Q: What does ωB97M-V//ωB97X-D3(BJ) give for dissociative electron capture by gaseous HfCl₄(OH₂) to give HfCl₃(OH₂)⁻ and atomic chlorine (remark: not checked against measurements)?
A: The thermodynamic threshold energy at 0 K is 4.04 eV.

Task: estimate the DFT (r2SCAN) result for InP in #216 (stretched along [111] with all other stress components relaxed to a constant 8 GPa hydrostatic pressure, stress and strain in excess of their hydrostatic values).
Answer: ΔV/V_0 at 27.5% tensile strain 15.0 % and ΔV/V_0 at 30% tensile strain 20.0 %

Q: What does DFT (r2SCAN) give for a Gd-for-Ti substitution (GdTi) in anatase TiO₂ in #141 (remark: this charge state isn't settled)?
A: The closest gadolinium–oxygen distance, charge state +3 is 2.08 Å, the displacement of Gd from the lattice site in charge state +3 is 0.64 Å, the closest gadolinium–oxygen distance, charge state +2 is 2.11 Å, the displacement of Gd from the lattice site in charge state +2 is 0.18 Å, the closest gadolinium–oxygen distance, charge state +1 is 2.12 Å and the displacement of Gd from the lattice site in charge state +1 is 0.18 Å.

Task: estimate the transition-state theory on optB88-vdW//r2SCAN+rVV10 result for HfCl4 adsorbed on a full inhibitor layer of acetylacetone (enol) (bound by Hacac + NH2* → C5H7O2* + NH3; 3.4 per nm²) on amorphous Si3N4 with 4.3 NH2 and 4.3 NH per nm² (1.16 nm² cell, gas at 10 Pa) (remark: not checked against measurements; one patch of a glass that a learned potential made; the slab has a lower form; with estimated vibrations).
Answer: log10 θ_eq of the intact molecule at 250 °C, neglecting reactions -0.9

Task: estimate the B2GP-PLYP-D3(BJ)//ωB97X-D3(BJ) result for gaseous GeF2Br2 (name: dibromodifluorogermane).
Answer: vertical ionization potential 11.48 eV

Q: What does DFT (LDA) give for a parallel bilayer of MoSi2N4 in AbBcBbA BcCaCcB stacking (sites lettered from the bottom, anions in capitals, in an applied vertical field D/ε0, positive upward, atoms held fixed) (remark: not checked against measurements)?
A: The calculated band gap under an applied electric field of 2 V/nm is 1.436 eV.

Task: estimate the ωB97M-V//ωB97X-D3(BJ) result for the gas-phase DI channel e⁻ + ScO(OH) → 2e⁻ + Sc(OH)⁺ + O (remark: not checked against measurements; unsure, as CCSD(T) disagrees).
Answer: thermodynamic threshold energy at 0 K 12.70 eV

Task: estimate the DFT (PBEsol) result for titanium at the coincidence-lattice interface of rhodium (111) with the (0001) face of β-phase Si₃N₄ (A = 1.56 nm² per solute, coincidence lattice of 25:3 surface meshes, azimuthal rotation 30°, Si₃N₄ strained by 2% and 2%) (remark: the same calculation in r2SCAN missed its lab check; an idealized interface, with no sites tried inside the Si3N4).
Answer: Rice-Wang embrittlement energy per solute atom, signed negative for embrittlers and positive for cohesion enhancers, solute ending up on the Rh fracture surface 0.09 eV

Q: What does LDA on r2SCAN+rVV10 geometries give for an unsupported (100) nanosheet comprising 6 cationic layers of orthorhombic Pca21-HfO₂ (polar c direction, nothing adsorbed, each 51 Å² 1×2 cell with 1 O vacancy and 2 Y in place of Hf, Y in the top cation plane) (remark: not checked against measurements; the doped film is only metastable)?
A: The solution energy E_sol with respect to C-type Y₂O₃ and monoclinic HfO₂ is -0.070 eV per Y and the doping-induced change in the vacuum level difference (dopant-side surface minus opposite surface) is -1.14 eV.

Task: estimate the RPBE//PBE0-D3(BJ) result for the gas-phase reaction Al(N(CH3)2)2(dmap) → AlH(N(CH3)2)(dmap) + CH3NCH2 (dmap: 1-dimethylamino-2-propoxide) (remark: the same calculation in ωB97M-V missed its lab check on main-group barriers).
Answer: single-step activation enthalpy at 298 K 191.2 kJ/mol

Task: estimate the r2SCAN+rVV10//rev-vdW-DF2 result for layer of Cl adatoms on the Al-terminated (110) surface of Al₃Ti (in-plane cell area 1.4 nm²) (remark: not checked against measurements; lies above a mixture of thinner and denser layers in rev-vdW-DF2).
Answer: E_f per adsorbate at 5.7 nm⁻² (average, referenced to Cl₂(g)) -2.37 eV

Q: What does DFT (r2SCAN) give for the θ-CuAl₂(110)/Cl (3.3 nm⁻²)/θ-CuAl₂(110) junction with Al termination below and Al₂ termination above (bottom-to-top order, close-packed directions parallel) (remark: this method missed its lab check; an idealized interface; the parted faces rebuild; a lower structure may exist)?
A: The lowest work of separation over all cuts is 1.12 J/m².

Task: estimate the DFT (PBEsol) result for polar orthorhombic Hf₀.₅Zr₀.₅O₂ (space group 29) with cation-site Ca at 3.12% and compensating O vacancies on 1.56% of the O sublattice ((001) layer under equibiaxial strain of -3%, one Zr₁₆Hf₁₅CaO₆₃ special quasi-random cell, domain-wall-free polarization reversal through the tetragonal phase) (remark: not checked against measurements).
Answer: energy barrier to polarisation reversal, ΔE_b 48.8 meV per formula unit, energy of the switched state referenced to the as-built state, dopants staying on the same sites 22.1 meV per formula unit and half of the polarisation reversal 2P_s along the c-axis 57.7 μC/cm2

Q: What does r2SCAN+rVV10 give for the etch step (*O)2Si(CH3)2 + HCl(g) → (*O)SiCl(CH3)2 + *OH (HCl breaking the Si-O back bond) on a-SiO₂ surface at a coverage of 4.1 Si-CH₃ nm⁻² (Si site, starting coordination 2 O (1.64, 1.65 Å) + 2 C (1.84, 1.85 Å), rupture of the 1.65 Å bond, lateral cell area 1.45 nm²) (remark: one patch of a glass that a learned potential made; one site of one small amorphous model; charges from the smooth valence density)?
A: The sum of the Bader charges of the atoms from the gas phase at the TS is -0.06 e.

Q: What does optB88-vdW//rev-vdW-DF2 give for the conversion of adsorbed CHCHCHCO and adsorbed oxygen into adsorbed CCHCHCO and adsorbed OH on Ru(0001) (remark: the same calculation in rev-vdW-DF2 missed its lab check)?
A: The reaction barrier referenced to the separately adsorbed reactants is 1.52 eV.

Q: What does transition-state theory on r2SCAN+rVV10 give for the reaction Si-O + H2O → Si-OH + H-O of one molecule with one Si-O bond in amorphous Na₂Si₂O₅ network (at a 1.63 Å scissile bond chosen as representative, where the attacked silicon has 4 O ligands and the leaving oxygen binds 2 Si and 1 Na at 117° and 122° to the bond) (remark: not checked against measurements; a learned potential made the glass; other bonds change too; the search is unsure in glasses with a metal; the highest of 2 saddles; includes the molecule's move from another atom, where it may react more easily; rough, as the saddle's unstable mode wasn't resolved; a higher saddle may lie on the way; no tunnelling or back reaction)?
A: The lg k at 400 °C (rate constant k in s⁻¹, reactant molecule already beside the bond) is -3.6 and the lg k at 900 °C (rate constant k in s⁻¹, reactant molecule already beside the bond) is 3.2.